According to HSE06 hybrid DFT, orthorhombic C4H16Br6N2Sn [#58] has a calculated minimum vertical gap between the valence and conduction bands of 2.83 eV, a bandgap calculated with spin–orbit coupling (SOC) of 2.79 eV and a calculated E_g^dir (with SOC) of 2.79 eV.
At the r²SCAN+rVV10 level, monoclinic C6H6CaCl2N2O [#7] shows an energy above the ground-state hull of 167 meV atom⁻¹, an atomization energy per atom of 4.95 eV per atom and a ρ of 1.66 g/cm^3.
At the r2SCAN meta-GGA level, orthorhombic FMoNa3O4 [#62] shows an electric field gradient V_zz at Mo of -0.33 ×10²¹ V/m², an asymmetry parameter η of the Mo EFG tensor of 0.62, an abs(C_Q) for Mo of 0.173 MHz, a highest zero-field quadrupole resonance frequency of the Mo nuclei of 0.049 MHz, an electric field gradient V_zz at F of -1.76 ×10²¹ V/m² and an asymmetry parameter η of the F EFG tensor of 0.06.
At the r²SCAN+U level, VSF3 [P21/c] shows a pressure coefficient of the band gap dE_g/dP of 39.1 meV/GPa, a calculated derivative of the band gap with respect to ln V of -1.71 eV, a calculated dE_g^dir/d ln V of -1.98 eV, a d ln μ/d ln V of the magnetic moment μ of 0.02 and a bulk modulus under hydrostatic loading of 43.8 GPa.